DFT results

compound; symmetry; system; theory; remark; result
In2SbAlAs4; P3m1; -; PET-OMat-S (machine-learned potential); -; "isotropic shear modulus μ (Hill approximation) 11.15 GPa; VRH Young's modulus 30.88 GPa; C11 65.54 GPa; C12 56.01 GPa; C13 26.37 GPa; C33 60.11 GPa"
Ga3P2As; Imm2; constrained to the In3P2As lattice; DFT (r2SCAN); doubtful; "isotropic shear modulus μ (Hill approximation) 34.43 GPa; VRH Young's modulus 64.32 GPa; VRH Poisson's ratio -0.066; polycrystalline longitudinal sound velocity 4.247 km/s; transverse wave speed c_T in a polycrystalline solid 3.094 km/s; θ_D^el 332.9 K"
MgZrTa2O8; P2; -; MACE-MPA-0 (machine-learned potential); -; "isotropic shear modulus μ (Hill approximation) 65.27 GPa; VRH Young's modulus 171.7 GPa; VRH Poisson's ratio 0.315; polycrystalline longitudinal sound velocity 5.895 km/s; transverse wave speed c_T in a polycrystalline solid 3.064 km/s; θ_D^el 445.3 K"
fluorite-type PtSn2; Fm-3m; -; PET-OMat-S (machine-learned potential); -; "isotropic shear modulus μ (Hill approximation) 4.76 GPa; VRH Young's modulus 14.05 GPa; C11 115.7 GPa; C12 80.66 GPa; C44 1.15 GPa; VRH Poisson's ratio 0.475"
ScCu2GaO4; C2/m; -; SevenNet-0+D3(BJ) (machine-learned potential); -; "isotropic shear modulus μ (Hill approximation) 41.38 GPa; VRH Young's modulus 113.0 GPa; VRH Poisson's ratio 0.366; polycrystalline longitudinal sound velocity 6.069 km/s; transverse wave speed c_T in a polycrystalline solid 2.794 km/s; θ_D^el 409.7 K"
HgCd2Te3; P3m1; -; PBE+D3; -; "isotropic shear modulus μ (Hill approximation) 10.60 GPa; VRH Young's modulus 29.04 GPa; C11 55.72 GPa; C12 30.51 GPa; C13 26.39 GPa; C33 56.45 GPa"
Na2NiF6; Fm-3m; -; DFT-PBEsol; -; "isotropic shear modulus μ (Hill approximation) 17.23 GPa; VRH Young's modulus 44.42 GPa; C11 54.70 GPa; C12 25.33 GPa; C44 19.16 GPa"
Ca3ZnF8; Cmmm; -; SevenNet-l3i5 (machine-learned potential); -; "isotropic shear modulus μ (Hill approximation) 26.35 GPa; VRH Young's modulus 70.36 GPa; VRH Poisson's ratio 0.335; polycrystalline longitudinal sound velocity 5.889 km/s; transverse wave speed c_T in a polycrystalline solid 2.933 km/s; θ_D^el 395.1 K"
ordered In0.2Ga0.4Al0.4Sb; Cm; -; PET-OMAD-S (machine-learned potential); -; "isotropic shear modulus μ (Hill approximation) 25.19 GPa; VRH Young's modulus 64.30 GPa"
Zn3SeTe2; P3m1; -; Stillinger-Weber (force field); -; "isotropic shear modulus μ (Hill approximation) 26.60 GPa; VRH Young's modulus 70.43 GPa; C11 113.1 GPa; C12 54.75 GPa; C13 42.90 GPa; C33 96.90 GPa"
ilmenite-type NaNbO3; R-3; -; DFT-PBE; -; "isotropic shear modulus μ (Hill approximation) 38.28 GPa; VRH Young's modulus 98.61 GPa; C11 192.3 GPa; C12 91.62 GPa; C13 27.25 GPa"
CuPt-ordered Ga0.5Al0.5As; -; -; PET-OMat-S (machine-learned potential); -; "isotropic shear modulus μ (Hill approximation) 39.73 GPa; VRH Young's modulus 98.49 GPa; VRH Poisson's ratio 0.240; hardness (Vickers, empirical estimate) 5.999 GPa; polycrystalline longitudinal sound velocity 5.180 km/s; transverse wave speed c_T in a polycrystalline solid 3.031 km/s"
chalcopyrite AgInTe2; -; -; DFT-PBE; -; "isotropic shear modulus μ (Hill approximation) 13.42 GPa; VRH Young's modulus 35.88 GPa; C11 47.59 GPa; C12 31.00 GPa; C13 31.32 GPa; C33 47.41 GPa"
InAl2P3; Imm2; on the lattice of InAl2As3; DFT-PBE; -; "isotropic shear modulus μ (Hill approximation) 37.78 GPa; VRH Young's modulus 87.54 GPa"
InAlO3; R3c; -; MACE-MPA-0 (machine-learned potential); -; "isotropic shear modulus μ (Hill approximation) 91.29 GPa; VRH Young's modulus 231.7 GPa; C11 344.4 GPa; C12 148.3 GPa; C13 84.76 GPa; C33 231.6 GPa"
CuAu-type In0.5Ga0.5P; -; -; PET-MAD-S 1.6 (machine-learned potential); -; "isotropic shear modulus μ (Hill approximation) 39.42 GPa; VRH Young's modulus 99.90 GPa; C11 131.3 GPa; C12 27.09 GPa; C13 54.57 GPa; C33 108.4 GPa"